Simulation summary

optB86b-vdW run on rhombohedral LaOF (space group R-3m) finished: net magnetic moment = 0.00 μB per atom
rev-vdW-DF2 run on SrCaN (space group R3m) finished: net magnetic moment = 0.00 μB per atom